With r²SCAN+rVV10, we obtain for acetylacetone (enol) adsorbed on Ge(111), with one Cl on each top Ge atom (molecularly adsorbed at 0.80 per nm²) a shortest nonbonded distance from adsorbate O to surface Cl of 3.11 Å.